Simulation summary

Q: What does r2SCAN meta-GGA give for CuSF (space group P$\bar{1}$, #2)?
A: The Cu–F nearest-neighbor distance is 1.87 Å and the closest S–S contact distance is 2.02 Å.

Task: estimate the r2SCAN+rVV10 result for Ag2CuBr4 (space group I-42m).
Answer: Cu–Br nearest-neighbor distance 2.39 Å and Ag–Br nearest-neighbor distance 2.72 Å

Task: estimate the r2SCAN meta-GGA result for Tl$_2$Fe$_3$S$_4$ (space group Ibam, #72).
Answer: Fe–S nearest-neighbor distance 2.31 Å and Tl–S nearest-neighbor distance 3.31 Å

Task: estimate the r2SCAN meta-GGA result for Sc$_3$Rh$_2$In$_4$ (space group P$\bar{6}$, #174).
Answer: Rh–In nearest-neighbor distance 2.71 Å, Sc–Rh nearest-neighbor distance 2.75 Å and closest In–In contact distance 2.86 Å

Q: What does r2SCAN meta-GGA give for Li$_6$H$_4$O (space group Cmcm, #63)?
A: The Li–O nearest-neighbor distance is 1.86 Å and the Li–H nearest-neighbor distance is 1.87 Å.

Q: What does r2SCAN+U give for Mn$_2$Ti$_3$Nb(PO$_4$)$_6$ (space group R3, #146)?
A: The P–O nearest-neighbor distance is 1.51 Å, the Nb–O nearest-neighbor distance is 1.92 Å, the Ti–O nearest-neighbor distance is 1.97 Å and the Mn–O nearest-neighbor distance is 2.18 Å.

Q: What does r2SCAN meta-GGA give for Ti$_2$Ta$_3$Nb$_2$ (space group C2/m, #12)?
A: The Ta–Nb nearest-neighbor distance is 2.81 Å and the Ti–Nb nearest-neighbor distance is 2.83 Å.

Q: What does r2SCAN meta-GGA give for Sr$_2$NiSn$_3$ (space group Fmmm, #69)?
A: The Ni–Sn nearest-neighbor distance is 2.46 Å and the Sr–Sn nearest-neighbor distance is 3.51 Å.

Q: What does r2SCAN meta-GGA give for Sc$_3$TlC (space group Pm$\bar{3}$m, #221)?
A: The Sc–C nearest-neighbor distance is 2.27 Å and the Sc–Tl nearest-neighbor distance is 3.21 Å.

Q: What does r2SCAN+rVV10 give for Ag$_3$IBr$_2$ (space group Imm2, #44)?
A: The Ag–Br nearest-neighbor distance is 2.69 Å and the Ag–I nearest-neighbor distance is 2.79 Å.

Q: What does r2SCAN+rVV10 give for Cs$_2$ZnBiH (space group P2$_1$/m, #11)?
A: The Zn–H nearest-neighbor distance is 1.68 Å, the Zn–Bi nearest-neighbor distance is 2.69 Å and the Cs–H nearest-neighbor distance is 3.21 Å.

Task: estimate the r2SCAN meta-GGA result for Mg$_4$SnBi (space group C2/c, #15).
Answer: Mg–Sn nearest-neighbor distance 2.87 Å and Mg–Bi nearest-neighbor distance 2.99 Å